Simulation summary

Mn2Pu (space group Fd-3m, cubic) by optB86b-vdW → density of electronic states g(E) within roughly 0.2 eV on either side of the Fermi level 2.834 states/eV per atom
CoNbPtRu (space group Pmmm, orthorhombic), biaxially strained by +3% in the (001) plane by WC → density of electronic states g(E) within roughly 0.2 eV on either side of the Fermi level 0.909 states/eV per atom, Fermi velocity averaged over the Fermi surface 3.186 10⁵ m/s
Au4BaSn4Sr (space group P4mm, tetragonal) by TM (remark: doubtful: the k-mesh, or the interpolation on it, may be too coarse) → density of electronic states g(E) within roughly 0.2 eV on either side of the Fermi level 0.472 states/eV per atom
Al2B2NiV2 (space group Cmmm, orthorhombic), biaxially strained by -3% in the (001) plane, cell otherwise fixed by DFT (PBEsol) → density of electronic states g(E) within roughly 0.2 eV on either side of the Fermi level 0.553 states/eV per atom, E_strained − E_unstrained 30.11 meV per atom, avg. in-plane stress (+ = tension) -16.33 GPa
Co2Ni3 (space group Cmmm, orthorhombic) by hybrid DFT (HSE06) → density of electronic states g(E) within roughly 0.2 eV on either side of the Fermi level 0.287 states/eV per atom, DOS spin polarization near E_F -25.18 %, maximum site-projected spin moment 2.152 Bohr magnetons
GeScSi (space group Cmcm, orthorhombic), lattice parameters set to ScAlGe values by DFT (r2SCAN) → density of electronic states g(E) within roughly 0.2 eV on either side of the Fermi level 0.360 states/eV per atom
Co2Fe2MnPd (space group P4mm, tetragonal) by DFT (PBEsol) → density of electronic states g(E) within roughly 0.2 eV on either side of the Fermi level 0.656 states/eV per atom, DOS spin polarization near E_F -30.94 %, maximum site-projected spin moment 3.389 Bohr magnetons, magneto-crystalline anisotropy energy per atom (positive values indicate an easy axis) 0.054 meV per atom, magnetocrystalline anisotropy energy density (positive for an easy axis) 0.725 MJ/m³, orbital moment of the most magnetic element 0.012 Bohr magnetons
Pt3Ag5 (space group Cmmm) by WC (remark: doubtful) → density of electronic states g(E) within roughly 0.2 eV on either side of the Fermi level 0.419 states/eV per atom